Task: estimate the GGA-PBEsol result for an anatase cell of 8 TiO2 units with indium replacing 1 of the titanium atoms and 1 H in the interstices (lowest arrangement found, stress-free, space group Cm, the ideal anatase cell's axes a ≤ b) (remark: not checked against measurements).
Answer: a-axis length 3.768 Å, lattice parameter b 3.827 Å, c-axis length 9.831 Å and cell volume divided by the number of formula units 35.44 Å3

Q: What does HSE06 on r2SCAN geometries give for an H atom (of a hydroxyl; nearest O at 1.015 and 1.55 Å; its O has Zn at 1.94 Å (which has 4 O), Zn at 1.97 Å (4 O), Zn at 2.09 Å (4 O)) at interstitial H (charge +1; as a hydroxyl; nearest metals Zn at 2.4 Å, Zn at 2.5 Å, Zn at 2.5 Å, Zn at 2.5 Å and In at 2.6 Å) in a-InZnO (In:Zn = 1:3) (remark: such values missed their lab check, which had only other elements; a learned potential made the glass)?
A: The ²H NMR quadrupolar coupling parameter C_Q is 0.157 MHz and the ηQ is 0.05.

Q: What does RPBE//rev-vdW-DF2 give for the loss of one H atom from adsorbed SiHCH2CHCH2 to the Co/Si-terminated CoSi(100) surface, leaving SiCH2CHCH2* and H*?
A: The forward barrier Ea,fwd, referenced to the adsorbed reactant is 0.30 eV.

Q: What does r2SCAN with spin–orbit coupling + Boltzmann transport with a constant mean free path give for As1 Ni1 Ta1 [Pnma, No. 62] (r2SCAN structure, axes b < a < c) (remark: the same calculation in r2SCAN missed its lab check; a component's sign depends on the scattering that is assumed)?
A: The ordinary Hall coefficient for B ∥ a and ωcτ ≪ 1 at 295 K (RH < 0 for electrons) is 52.3 ×10⁻¹⁰ m³/C, the weak-field ordinary Hall coefficient at 295 K with the magnetic field along the b axis is 88.2 ×10⁻¹⁰ m³/C, the normal Hall coefficient at 295 K in a weak magnetic field parallel to c (negative for n-type conduction) is -12.8 ×10⁻¹⁰ m³/C and the ordinary RH at 295 K (low-field limit, directional average, negative if electron-like) is 42.5 ×10⁻¹⁰ m³/C.

Task: estimate the r2SCAN on r2SCAN+rVV10 geometries result for intact adsorbed BCl3 on adsorbate-free Ir(111) (coverage 0.98 per nm²) (remark: at best metastable, as a reacted form is lower).
Answer: work function Φ of the adsorbate/substrate system 5.61 eV

Q: What does transition-state theory on rev-vdW-DF2//r2SCAN+rVV10 give for the reaction [C5H6O2]H* + Ti(NMe2)4 → [C5H6O2]Ti(NMe2)3* + HNMe2 (Ti(NMe2)4 = tetrakis(dimethylamido)titanium) at a full inhibitor layer of acetylacetone (enol) (bound by Hacac → C5H7O2* + ½ H2; 2.5 per nm²) on clean ruthenium (0001) surface (1.57 nm² cell, gas at 10 Pa) (remark: not checked against measurements; with estimated vibrations)?
A: The Arrhenius Ea of the reaction from the adsorbed state at 250 °C is 0.45 eV, the log10[k(250 °C)/s⁻¹] for the adsorbed precursor state reacting is 3.8, the log10(k_rev/s⁻¹) at 250 °C is 8.0 and the log10 of the reaction probability per impingement at T = 250 °C is -8.6.

Task: estimate the LAK on r2SCAN geometries result for an O atom (bonded to 2 In and 1 Ga; 3.23 Å from the defect) at an O vacancy holding two H (charge 0; as two H on metals; the missing O was bonded to 4 In; nearest metals In at 2.1 Å, In at 2.2 Å, In at 2.6 Å, In at 2.6 Å and In at 3.3 Å) in amorphous In-Ga-Zn oxide (In:Ga:Zn = 4:2:3) (remark: such values missed their lab check; a learned potential made the glass).
Answer: C_Q(¹⁷O) 4.97 MHz

Q: What does rev-vdW-DF2 on r2SCAN+rVV10 geometries give for lone Au atom on substrate-free pristine single-layer graphene (remark: not checked against measurements)?
A: The penetration barrier through the sheet from the landing site is 10.06 eV.

Task: estimate the scalar-relativistic r2SCAN result for an isolated neutral Ar–In atom pair (lowest electronic state found).
Answer: ε_HOMO(R = 3.25 Å) -2.98 eV

Task: estimate the PBEsol + non-self-consistent spin-orbit coupling on rescaled r2SCAN geometries result for a free-standing 0.62 nm diameter [001] nanowire of RhSi [Pnma] (14 atoms per repeat, as Rh7Si7, 300 K, current along the wire) (remark: not checked against measurements).
Answer: ballistic conductance at -0.2 eV relative to the Fermi level 0.614 G₀, ballistic conductance at -0.1 eV relative to the Fermi level 1.03 G₀, ballistic conductance at +0.1 eV relative to the Fermi level 1.34 G₀ and ballistic conductance at +0.2 eV relative to the Fermi level 1.30 G₀

Q: What does r2SCAN+rVV10 give for a Si atom (in C3H9Si; bonded to 3 C, and to O of the surface) of the adsorbed product of the step SiMe3(NMe2) → SiMe3* + NMe2* on bare (111) surface of cubic bixbyite In2O3 (coverage 0.56 per nm²) (remark: the product may have lower forms)?
A: The shortest Si–C bond length is 1.86 Å, the d_max(Si–C) is 1.88 Å, the length of the Si-O bond to the substrate is 1.68 Å and the height along the surface normal, measured from the adsorbate-free slab's topmost heavy atom is 1.8 Å.

Q: What does r2SCAN ΔSCF on r2SCAN+rVV10 geometries give for a C atom (bonded to 3 H and C; one of 4 alike) of intact adsorbed SiH2(NEt2)2 on bare α-Al2O3(0001) (coverage 0.73 per nm²) (remark: its lab check passed, but had no case like this; partly dissociated, with a bond stretched by over 18%)?
A: The C 1s core-electron binding energy (CEBE) from the adsorbate-free substrate's vacuum level on a scale anchored to one measured line is 289.71 eV.

Task: estimate the r2SCAN-D4//ωB97X-D3(BJ) result for the gas-phase DEA channel GeF3(OH) + e⁻ → GeF3⁻ + OH (remark: not checked against measurements).
Answer: 0 K thermochemical limit for the reaction 0.60 eV

Task: estimate the DD-PBE0 on HSE06 geometries result for C at the O position in monoclinic ZrO2 (charge +3, spin 1/2, on the O site with 3 Zr at a mean 2.09 Å, about C1 symmetry, nucleus: O with 1 C at 1.39 Å and 3 Zr at 2.21 to 2.65 Å, 1.39 Å from the atom with the most spin).
Answer: ¹⁷O isotropic hyperfine coupling constant -9.71 MHz, electron–nuclear dipolar coupling constant T for ¹⁷O (A∥ = A_iso + 2T) -15.0 MHz, ¹⁷O CQ -7.72 MHz and net unpaired spin inside the atomic Voronoi polyhedron 0.096 electrons

Task: estimate the B2GP-PLYP-D3(BJ)//ωB97X-D3(BJ) result for the reaction CH2Br(g) + e⁻ → CHBr(g) + H⁻(g) (remark: not checked against measurements; a ground state's spin is unsure).
Answer: 0 K thermochemical limit for the reaction 3.90 eV

Task: estimate the r2SCAN+rVV10//rev-vdW-DF2 result for CH3CHC(O)CHCHCHCH* + O* -> CH3CHC(O)CHCHCHC* + OH* on Rh (111) (remark: the same calculation in rev-vdW-DF2 missed its lab check; the slab's lower magnetic state isn't used).
Answer: activation barrier from reactants adsorbed at infinite separation 1.35 eV

Task: estimate the HSE06 on r2SCAN geometries result for an In atom (with a share of the trapped electrons; neighbours O at 2.10, 2.31 and 2.43 Å; nearest metal Zn at 2.64 Å; 2.85 Å from the defect) at interstitial H (charge -1; as a hydroxyl; nearest metals Ga at 2.3 Å, Ga at 2.5 Å, Zn at 2.8 Å, In at 2.9 Å and In at 3.0 Å) in amorphous form of InGaZnO4 (remark: such values missed their lab check, which had only other elements; a learned potential made the glass; it may ionize in a larger cell; metals trap two of the electrons, and in HSE06 such forms are almost never as stable as charge +1; includes a lasting rearrangement of the glass).
Answer: ¹¹⁵In nuclear quadrupole coupling constant (C_Q) -449 MHz and ηQ 0.52

Task: estimate the HSE06 hybrid DFT result for oxygen interstitial defect in a-In-Ga-O, In/Ga = 2/1 (at a site where it rests at charge 0 as a peroxide ion, with O bonded to Ga at 1.98 Å, In at 2.30 Å, In at 2.32 Å, and O bonded to Ga at 2.13 Å, In at 2.13 Å, Fermi level at the conduction band minimum, against ½O2) (remark: a learned potential made the glass; not checked against measurements, and a related check on crystals missed; a single hole may be bound too weakly; one site in one model).
Answer: E^f (q = -1) 0.81 eV

Q: What does transition-state theory on optB88-vdW//r2SCAN+rVV10 give for the reaction iPrOH → C3H7O* + H* (by C-H scission; iPrOH = isopropanol) on clean tungsten (110) surface (1.13 nm² cell, gas at 10 Pa) (remark: r2SCAN+rVV10 missed its lab check on sticking probabilities; a lower path may exist; assumes that the H is carried off; with estimated vibrations)?
A: The common logarithm of the net per-site reaction rate in s⁻¹ at 150 °C, competition from other reactions ignored is 4.4, the common logarithm of the net per-site reaction rate in s⁻¹ at 250 °C, competition from other reactions ignored is 4.0, the common logarithm of the net per-site reaction rate in s⁻¹ at 350 °C, competition from other reactions ignored is 3.5 and the common logarithm of the net per-site reaction rate in s⁻¹ at 450 °C, competition from other reactions ignored is 3.1.

Task: estimate the HSE06 + Boltzmann transport with a constant mean free path result for LiPt3B [P-62m] (r2SCAN structure) (remark: the same calculation in r2SCAN missed its lab check; so anisotropic that a polycrystal's value can lie far from the mean).
Answer: single-band carrier concentration at 295 K from the absolute value of the mean RH 3.16 ×10²² cm⁻³ and Hall mobility per nanometre of carrier mean free path (T = 295 K) 1.49 cm²/Vs

Task: estimate the HSE06 hybrid DFT result for substitutional Ni in diamond cubic Si [Fd-3m, No. 227] (net spin 1 μB at charge +1 and 0 μB at charge 0) (remark: the spin is unsure).
Answer: ΔQ (+1/0) 1.92 amu^½ Å and max. atomic displacement, +1/0 0.12 Å

Task: estimate the r2SCAN+rVV10 result for the initially bare GaN(10-10) surface at HF coverage of 9.1 nm⁻² (0.99 nm² cell) (remark: a rebuilt layer, which a real surface needn't reach).
Answer: change in the vacuum level from the unmodified surface, with potentials aligned deep in the slab 0.40 eV

Task: estimate the PBEsol (partly with r2SCAN force constants) + T-matrix and Boltzmann transport result for Si on As's site in zinc-blende GaAs [F-43m] (charge -1, no free-carrier scattering, 1e20 defects/cm³, 300 K, relaxation-time approximation) (remark: the same calculation in r2SCAN missed its lab check on dopants that give free carriers; the defect's scattering is probably a little low).
Answer: phonon frequency at 50% cumulative lattice thermal conductivity 1.5 THz and Λph at 50% cumulative κph 240 nm

Task: estimate the r2SCAN+rVV10 result for a β-Ga2O3(-201) slab in vacuum (6 cation layers, bulk space group C2/m) (indexed on a 12.2 × 3.0 × 5.8 Å cell, 2×1 cell, with 2 NH3 taken up on each face per 45 Å² cell) (remark: not checked against measurements; sensitive to the arrangement of H).
Answer: vacuum-level difference ΔE_vac between the two sides (absolute value) 0.01 eV and ionization energy shift with respect to the bare film (referenced to the bulk band edge, average of both faces) -3.71 eV